Calculated properties

Compound	Method	Remark	Result
Fm3̄m Pb (111)/Fm3̄m SnF₃ (111)	r2SCAN+rVV10	-	shortest distance across 2.64 Å; interface dipole -1.01 eV
P6₃/mmc Cr₂AlC (0001) contact on P6₃/m Si₃N₄ (0001)	r2SCAN+rVV10 with HSE06 band edges	this method failed a lab check: a barrier's change between two metals on one substrate	electron barrier 3.94 eV; hole barrier 1.85 eV
YGa6 on GaAs(110)	r2SCAN with HSE06 band edges	this method failed its lab check	electron barrier 0.42 eV; hole barrier 0.80 eV
R32 Ni3Se2(10-11) on Pnnm CaBr2(100)	r2SCAN+rVV10	this method failed a lab check: work of separation	work of separation 0.42 J/m²